{"formula": "amorphous indium gallium zinc oxide with an atomic ratio of In:Ga:Zn = 2:1:1", "case": "O atom (bonded to 2 In, 1 Ga and 1 Zn; 3.95 Å from the defect) at interstitial H (charge -1; as a hydroxyl; nearest metals Zn at 2.4 Å, Ga at 2.9 Å, In at 2.9 Å, In at 2.9 Å and In at 3.0 Å)", "xc": "LAK on r²SCAN geometries", "remark": "such values missed their lab check; a learned potential made the glass; it may ionize in a larger cell; metals trap two of the electrons, and in HSE06 such forms are almost never as stable as charge +1; the sign means little, as η is near 1", "¹⁷O quadrupole coupling C_Q (eQV_zz/h) [MHz]": -1.83}
{"formula": "amorphous indium gallium zinc oxide with an atomic ratio of In:Ga:Zn = 1:1:4", "case": "O atom (bonded to 2 Ga and 2 Zn; to 2 Ga and 1 Zn without the defect; 2.80 Å from the defect) at an O vacancy holding one H (charge -1; as H on metal; the missing O was bonded to 1 In, 1 Ga and 2 Zn; nearest metals Zn at 1.6 Å, In at 1.6 Å, Zn at 2.1 Å, Zn at 2.4 Å and Ga at 2.9 Å)", "xc": "LAK on r²SCAN geometries", "remark": "such values missed their lab check; a learned potential made the glass; it may ionize in a larger cell; metals trap two of the electrons, and in HSE06 such forms are almost never as stable as charge +1", "¹⁷O quadrupole coupling C_Q (eQV_zz/h) [MHz]": 3.20}
{"formula": "amorphous InGaZnO₄ generated with a cooling rate of 3 K/ps", "case": "O atom (bonded to 3 In and 1 Zn at 1.97 to 2.45 Å), pristine, quenched model 8", "xc": "r²SCAN with semicore states", "remark": "such values missed their lab check; a learned potential made the glass; the sign means little, as η is near 1", "¹⁷O quadrupole coupling C_Q (eQV_zz/h) [MHz]": 1.83}
{"formula": "amorphous In-Ga-O with In:Ga = 3:1", "case": "O atom (of a hydroxyl; neighbours In at 2.12 Å (which has 5 O), In at 2.23 Å (6 O), In at 2.25 Å (6 O); H at 0.984 Å; 0.98 Å from the defect) at interstitial H (charge -1; as a hydroxyl; nearest metals In at 2.6 Å, In at 2.6 Å, In at 2.6 Å, In at 2.8 Å and In at 3.1 Å)", "xc": "LAK on r²SCAN geometries", "remark": "such values missed their lab check; a learned potential made the glass; it may ionize in a larger cell; metals trap two of the electrons, and in HSE06 such forms are almost never as stable as charge +1; includes a lasting rearrangement of the glass", "¹⁷O quadrupole coupling C_Q (eQV_zz/h) [MHz]": -6.45, "EFG asymmetry parameter η": 0.23}